{"compound": "reaction Co(acac)2* → Co(CH3C(O)CHC(CH2)O)(acac)* + H* on Si-terminated CoSi2(111) precovered with 5.4 Cl per nm²", "system": "1.49 nm² cell, acac: acetylacetonate", "method": "r2SCAN+rVV10//rev-vdW-DF2", "remark": "the same calculation in rev-vdW-DF2 missed its lab check on clean surfaces' barriers; may be bound too weakly, as this method favours another spin; it binds differently on the clean surface", "ΔΔE_TS (covered − clean, each vs. gas phase) [eV]": 0.16}
{"compound": "Si3H8(ads) → SiH3SiHSiH3(ads) + H(ads) on Si-terminated TaSi2(10-12), CH3O-precovered at 7.9 nm⁻²", "system": "in-plane cell area 1.53 nm²", "method": "RPBE//rev-vdW-DF2", "remark": "the layer has a lower arrangement that the search missed; the surface itself rearranges; counts from the reactant's rearranged layer; the top may be too high, as its layer is in a higher form than the reactant's; the search may have missed a lower arrangement of the layer; may include a further rebuilding of the surface; getting through the layer probably has a higher barrier; only an estimate, as no saddle converged; it binds differently on the clean surface; further bonds break past the saddle", "ΔΔE_TS (covered − clean, each vs. gas phase) [eV]": 2.67}
{"compound": "the reaction Rh(C2H4)2(Cp)* → Rh(cyclo[CCHCHCHCH])(C2H4)2* + H* on Rh(211) precovered with 7.9 O per nm²", "system": "1.78 nm² cell", "method": "rev-vdW-DF2", "remark": "this method missed its lab check on clean surfaces' barriers; the barrier may be too high, as the path starts above the reactants' lowest state; the clean surface was searched harder than the layer; the clean surface's value is doubtful", "ΔΔE_TS (covered − clean, each vs. gas phase) [eV]": 2.51}
{"compound": "Ru(CO)4* → Ru(CO)3* + CO* on Ru(0001) precovered with 5.9 O atoms/nm²", "system": "in-plane cell area 1.02 nm²", "method": "optB88-vdW//rev-vdW-DF2", "remark": "the same calculation in rev-vdW-DF2 missed its lab check on clean surfaces' barriers; the layer rearranges into a higher form than its reference, and a lower one may exist; the clean surface's value is doubtful", "ΔΔE_TS (covered − clean, each vs. gas phase) [eV]": 1.06}
{"compound": "Langmuir–Hinshelwood step CH3OH* + Br* → CH3O* + HBr* on the (321) surface of Mo precovered with 6.3 Br per nm²", "system": "in-plane cell area 1.11 nm²", "method": "RPBE//rev-vdW-DF2", "remark": "it binds differently on the clean surface", "ΔΔE_TS (covered − clean, each vs. gas phase) [eV]": 1.29}
{"compound": "reaction Si2H6* → 2 SiH3* on Ni/Si-terminated NiSi(111) precovered with 0.6 iPr-dad per nm²", "system": "1.54 nm² cell, iPr-dad: 1,4-diisopropyl-1,4-diazabutadiene", "method": "rev-vdW-DF2", "remark": "this method missed its lab check on clean surfaces' barriers; the clean surface's value is doubtful; the clean surface's cell may differ in width", "ΔΔE_TS (covered − clean, each vs. gas phase) [eV]": -0.10}
{"compound": "the reaction (CH3)2NNH2* → N(CH3)2* + NH2* on Ir(111) precovered with 3.1 acac per nm²", "system": "1.61 nm² cell, acac: acetylacetonate", "method": "rev-vdW-DF2", "remark": "this method missed its lab check on clean surfaces' barriers; the layer has a lower arrangement that the search missed; the layer rearranges into a higher form than its reference, and a lower one may exist; the search may have missed a lower arrangement of the layer; it binds differently on the clean surface; the clean surface's cell may differ in width", "ΔΔE_TS (covered − clean, each vs. gas phase) [eV]": 1.45}
{"compound": "TiSi2(111) surface reaction SiH3CH3* → SiH2CH3* + H* (C54 structure, Si-terminated slab, 8.8 at./nm² of preadsorbed Br)", "system": "in-plane cell area 1.36 nm²", "method": "optB88-vdW//rev-vdW-DF2", "remark": "the same calculation in rev-vdW-DF2 missed its lab check on clean surfaces' barriers; the layer has a lower arrangement that the search missed; the surface itself rearranges; the search may have missed a lower arrangement of the layer; may include a further rebuilding of the surface; the layer is metastable; it binds differently on the clean surface; the clean surface's value is doubtful", "ΔΔE_TS (covered − clean, each vs. gas phase) [eV]": 1.04}
{"compound": "SiH3N(CH3)2(ads) → SiH2N(CH3)2(ads) + H(ads) on Si-terminated tetragonal MoSi2(112), C6H6-precovered at 1.8 nm⁻²", "system": "in-plane cell area 1.65 nm²", "method": "rev-vdW-DF2", "remark": "this method missed its lab check on clean surfaces' barriers; the barrier may be too high, as the path starts above the reactants' lowest state; the clean surface's cell may differ in width", "ΔΔE_TS (covered − clean, each vs. gas phase) [eV]": 0.77}
{"compound": "reaction Ni(iPr-amd)2* → Ni(CH3CH(CH2)NC(CH3)NCH(CH3)CH3)(iPr-amd)* + H* on Al/Ni-terminated NiAl(110) precovered with 21.9 Ni per nm²", "system": "1.64 nm² cell, iPr-amd: N,N'-diisopropylacetamidinate", "method": "r2SCAN+rVV10//rev-vdW-DF2", "remark": "the same calculation in rev-vdW-DF2 missed its lab check on clean surfaces' barriers; the barrier may be far too high, as the path may not begin at the reactant's lowest pose; the surface itself rearranges; may include the slab's own magnetism; the program warned about an electronic state; the clean surface was searched harder than the layer; it binds differently on the clean surface", "ΔΔE_TS (covered − clean, each vs. gas phase) [eV]": -2.11}
{"compound": "reaction H2* + Cl* → HCl* + H* on Si-terminated MnP-type RhSi(011) (axes b < a < c) precovered with 8.8 Cl per nm²", "system": "in-plane cell area 1.58 nm²", "method": "rev-vdW-DF2", "remark": "this method missed its lab check on clean surfaces' barriers; it binds differently on the clean surface", "ΔΔE_TS (covered − clean, each vs. gas phase) [eV]": 0.47}
{"compound": "surface reaction SiH3N(CH3)2* → SiH2N(CH3)2* + H* over PtSi(011), Si-terminated, axes b < a < c, with a preadsorbed Pt density of 17.7 per nm²", "system": "in-plane cell area 1.58 nm²", "method": "rev-vdW-DF2", "remark": "this method missed its lab check on clean surfaces' barriers; the saddle has no imaginary mode on a rigid slab; it binds differently on the clean surface", "ΔΔE_TS (covered − clean, each vs. gas phase) [eV]": -0.23}